DFT results

hybrid DFT (HSE06) predicts that MoCa2N3 in C2/c has a computed band gap Eg of 0.0 eV. hybrid DFT (HSE06) predicts that Bi2Ag2Ca in Cmcm has a computed band gap Eg of 0.0 eV. hybrid DFT (HSE06) predicts that Sc2YLi3Te6 in C2/m has a computed band gap Eg of 1.3 eV. DFT (r2SCAN) predicts that Y4As2PSe in P2/m has a computed band gap Eg of 0.0 eV. hybrid DFT (HSE06) predicts that Sc2Tl2TeS6 in C2/m has a computed band gap Eg of 1.9 eV. hybrid DFT (HSE06) predicts that MgSbAsO6 in P-31c has a computed band gap Eg of 4.7 eV. DFT (r2SCAN) predicts that Hf2PdPt5 in Pbam has a computed band gap Eg of 0.0 eV. hybrid DFT (HSE06) gives ScCuKS3 in P2_1/m a computed band gap Eg of 0.0 eV. DFT (r2SCAN) predicts that Ir6Nb3Zr in P2_1/m has a computed band gap Eg of 0.0 eV. hybrid DFT (HSE06) gives NiPdSe in Pnma a computed band gap Eg of 0.0 eV. DFT (r2SCAN) gives TiRhBa2O6 in Fm-3m a computed band gap Eg of 0.0 eV. hybrid DFT (HSE06) gives Suzuki-phase MnNa6Br8 a computed band gap Eg of 4.8 eV. r2SCAN+rVV10 predicts that Al2InNaBr8 in P-3m1 has a computed band gap Eg of 3.9 eV. hybrid DFT (HSE06) predicts that half-Heusler RhZrSb has a computed band gap Eg of 1.5 eV. hybrid DFT (HSE06) predicts that Pu6PaO12 in R-3 has a computed band gap Eg of 0.1 eV. hybrid DFT (HSE06) predicts that OsAcLiH6 in P-6m2 has a computed band gap Eg of 0.9 eV.